epsilon-Cu3Sn(1 0 0) slab in No. 59, 6.3 Å thick film by PBE+D3 -> theoretical band gap 0.00 eV; vs lab value: bulk Cu3Sn (phase not stated): band gap 0 eV (a metal, no gap)
Mo2TaW2 in No. 12 by PET-OMat-S (machine-learned potential) -> shear modulus (Hill average) 107.2 GPa, Young's modulus (Hill average) 282.4 GPa, Poisson's ratio (Hill average) 0.317, longitudinal speed of sound in a polycrystal 5.159 km/s, transverse speed of sound in a polycrystal 2.671 km/s, elastic Debye temperature 350.6 K
S7SeSn3Ti in No. 8, atomically thin sheet, 1 monolayer by PBE+D3(BJ) -> electron affinity 5.89 eV
CrMoO9W in No. 10 by TPSS -> density of states within about 0.4 eV of the Fermi level 0.243 states/eV per atom
Al6Cu in No. 12 by DFT (LDA) -> density of states within about 0.2 eV of the Fermi level 0.380 states/eV per atom
Ga2AlP2As in P3m1, (11-20) surface, 5.9 Å film by DFT (r2SCAN) -> mean distance to the nearest neighbour 2.354 Å, distance between the film's outermost nuclei 4.509 Å, shortest distance between two atoms 2.314 Å
Mg2PtAg in P4/mmm by MACE-MPA-0 (machine-learned potential) -> bulk modulus 78 GPa
HfC in P63mc, N substituting for C (4-fold site), 1 in 16 by hybrid DFT (HSE06) (remark: doubtful) -> net spin moment of the cell 0.500 μB, largest spin moment on one atom 0.041 μB